DFT results

compound & symmetry & functional & remark & ω$_{max}$(Γ) [1/cm] \\
\hline
Na$_{2}$PbBr$_{4}$ (sodium lead bromide) & Cmmm, No. 65 & DFT-PBEsol & without LO-TO splitting & 172 \\